At the r²SCAN level, Li4Sr3Ge2N6 (C2/m, #12) shows a frequency ω of the strongest infrared-active mode of 688 1/cm, an intensity of the strongest IR band of 2318 km/mol, an infrared intensity sum of 12369 km/mol and a highest polar longitudinal optical phonon frequency of 787 1/cm.

According to r2SCAN+rVV10 and r2SCAN, CuInGa4Se8 (P-42m, #111) has a frequency ω of the strongest infrared-active mode of 250 1/cm, an intensity of the strongest IR band of 690 km/mol, an infrared intensity sum of 2583 km/mol and a highest polar longitudinal optical phonon frequency of 285 1/cm.